| formula | symmetry | case | theory | remark | volume [Å³ per atom] |
|---|---|---|---|---|---|
| F1 Ga1 S1 | R3m | at 8 GPa | r2SCAN+D3(BJ) | - | 16.4 |
| Al1 Bi2 In5 P4 | P3m1 | - | DFT-PBEsol | - | 28.2 |
| Al3As2Sb | P3m1 | at 2 GPa | DFT-r2SCAN | - | 24.3 |
| Hf1 N1 Ta1 | P4/nmm | - | DFT-PBEsol | - | 13.8 |
| La1 P1 Pd5 | P4/mmm | - | HISS+SOC | - | 17.0 |
| Al1 Hf1 Ir1 Sr1 | F4̄3m | - | DFT-PBEsol | - | 18.7 |
| In₃SbTe₂ (indium antimony telluride) | Immm | at 2 GPa | optB88-vdW | - | 29.1 |
| Mg4 Sn1 Zn1 | P4/mmm | - | DFT-PBEsol | - | 23.7 |
| Br2 Cd1 Cl1 K1 | P2₁/m | - | MACE-MPA-0 (machine-learned potential) | doubtful: it relaxed to a cell whose proportions differ from the given one's by over 8% | 34.0 |
| Cd1 S3 Se1 Zn3 | R3m | - | Stillinger-Weber (force field) | - | 21.8 |
| Al2 Ga5 P3 Sb4 | R3m | at 1.5 GPa | PET-OMAD-S+D3(BJ) (machine-learned potential) | - | 23.5 |
| Al3 B2 Sb5 | Imm2 | - | DFT-PBEsol | - | 24.2 |
| Al1 Ge1 Ni5 | P4/mmm | - | BLYP | - | 13.1 |
| S4 Sc2 Zr1 | Cmmm | - | HSE12s | - | 19.5 |
| Hf1 P2 Ru2 | I4/mmm | - | DFT (LDA) | - | 14.0 |
| Mg3Hg2ZnSe6 | P3m1 | - | DFT-r2SCAN | - | 26.8 |